Computed values

cubic HfO2 in Fm-3m by WC → calculated smallest direct gap 3.736 eV; vs measured: HfO2 (phase not stated): smallest direct gap 5.9 eV
AlTaO4 in P-4m2, at 4.5 GPa by DFT (PBE) → calculated smallest direct gap 3.119 eV
LaBiIn2O6 in R32 by HSE06 hybrid DFT → calculated smallest direct gap 3.121 eV
rhombohedral bismuth telluride in R-3m, +1.2% biaxial strain parallel to (0001) by PBE+D3 → calculated smallest direct gap 0.164 eV; vs measured: unstrained Bi2Te3 (R-3m): smallest direct gap 0.18 eV
rhombohedral ordered Ge1.5Si1.5N4 in R-3m, under biaxial strain of +1.5% in the (0001) plane, other dimensions fixed by PBE+D3(BJ) → calculated smallest direct gap 2.631 eV
SrCaZr2O6 in I-42m, +1% uniaxial strain along [001] by DFT-LDA → calculated smallest direct gap 3.648 eV
orthorhombic lanthanum lutetium niobium oxide La2LuNbO7 in Ama2 by HSE06@PBE → calculated smallest direct gap 5.025 eV
monoclinic aluminum tin oxide Al4SnO8 in C2/m, -0.75% biaxial strain parallel to (001) by DFT (PBEsol) → calculated smallest direct gap 3.651 eV
monoclinic HfGeSi2O8 in Pm, +3% biaxial strain parallel to (010) by GW (G0W0 from PBE) → calculated smallest direct gap 3.735 eV
tetragonal lead zirconium tin oxide Pb2ZrSnO6 in P4/mmm, constrained to the Ba2ZrSnO6 lattice by DFT (PBE) → calculated smallest direct gap 2.222 eV
orthorhombic AlInPSb in Pmm2, -2% biaxial strain parallel to (001) by HSE06 hybrid DFT → calculated smallest direct gap 0.716 eV
orthorhombic strontium gallium aluminum telluride SrGaAlTe4 in I222, constrained to the BaGaAlTe4 lattice by DFT (PBE) (remark: doubtful) → calculated smallest direct gap 1.014 eV
Zr3Se5S, sheet, constrained to the Sn3Se5S lattice by HSE03 → calculated smallest direct gap 1.865 eV
zinc-blende silicon carbide, at p = 7.5 GPa by DFT (PBE) → calculated smallest direct gap 4.573 eV; vs measured: SiC (cubic, F-43m) at ambient pressure: smallest direct gap 6.0 eV (300 K)
α-Bi2SeO5 by HSE06@PBE → calculated smallest direct gap 3.973 eV
scheelite strontium tungstate, uniaxial strain ε = +3.6% along [001] by GW (G0W0 from PBE) → calculated smallest direct gap 6.578 eV
rhombohedral cesium palladium oxide CsPd2O3 in R-3m by DFT (PBEsol) → calculated smallest direct gap 0.667 eV
trigonal beryllium zinc oxide BeZnO2 in P3m1, uniaxial strain ε = -0.5% along [1-100] by PBE0@PBE → calculated smallest direct gap 4.688 eV
hexagonal ordered Hg0.5Zn0.5S in P63mc, constrained to the HgZnSe2 lattice by HSE06 hybrid DFT → calculated smallest direct gap 0.841 eV
trigonal yttrium aluminum nitride YAlN2 in P3m1 by DFT (PBEsol) → calculated smallest direct gap 2.284 eV
hafnium titanium tin sulfide Hf2TiSnS8, sheet by DFT (PBE) → calculated smallest direct gap 0.907 eV
trigonal Al3GaB2N6 in P3m1 by DFT-LDA → calculated smallest direct gap 3.791 eV
SnSiO4 in P21, +3.6% shear strain between [100] and [010] by RPBE → calculated smallest direct gap 2.689 eV
rhombohedral lithium tantalum niobium oxide Li2TaNbO6 in R-3, at p = 2.5 GPa by HSE06@PBE → calculated smallest direct gap 4.884 eV